Simulation summary

When Au3Ir (Pm-3m, #221) is calculated with SevenNet-0 (machine-learned potential) (remark: without LO-TO splitting), the highest-frequency Γ mode without LO–TO splitting is 117 cm-1.

When Ta4Ti3 (P6/mmm, #191) is calculated with SevenNet-l3i5 (machine-learned potential) (remark: without LO-TO splitting), the highest-frequency Γ mode without LO–TO splitting is 273 cm-1.